{"compound": "the reactant complex of the gas-phase protolysis Ir(acac)(CO)2 + (CH3)2NNH2 → Ir(CH3N(CH3)NH)(CO)2 + Hacac", "system": "singlet; Hacac: acetylacetone (enol), acac: acetylacetonate", "method": "ωB97X-D3(BJ)", "Ir–O distance (bond broken in the reaction) [angstrom]": 2.04, "Mayer bond order (MBO) of the Ir–O bond cleaved during the reaction": 0.95, "H–N distance (bond broken in the reaction) [angstrom]": 1.02, "Mayer bond order (MBO) of the H–N bond cleaved during the reaction": 0.99, "separation of the iridium and nitrogen atoms between which the reaction forms a bond [angstrom]": 4.19, "Mayer bond index of the Ir-N bond that the reaction creates": 0.00}
{"compound": "gas-phase ligand exchange Ir(acac)(cod) + AlCl3 → Ir(cod)Cl + Al(acac)Cl2", "system": "acac: acetylacetonate, cod: 1,5-cyclooctadiene", "method": "ωB97X-D3(BJ)", "length of the reacting Ir–O bond in the first reactant [angstrom]": 2.06, "Mayer bond order (MBO) of the reactive Ir–O bond in the first reactant": 0.87, "Hirshfeld charge q_Ir in reactant 1 [e]": 0.20, "Al–Cl bond length (reacting bond, second reactant) [angstrom]": 2.07, "BO_Mayer(Al–Cl) of the reacting bond in reactant 2": 1.27, "aluminum partial charge in reactant 2 (Hirshfeld scheme) [e]": 0.54}
{"compound": "gas-phase protolysis Ir(CH2CHCHCH2)Cp + HCOOH → Ir(CH2CHCHCH2)(HCOO) + CpH", "method": "ωB97X-D3(BJ)", "r(Ir–O) for the bond formed in the first product [angstrom]": 2.15, "Mayer bond order of the new Ir-O bond in the first product": 0.81, "Ir Hirshfeld charge (first product) [e]": 0.20, "r(H–C) for the bond formed in the second product [angstrom]": 1.11, "Mayer bond order of the new H-C bond in the second product": 0.92}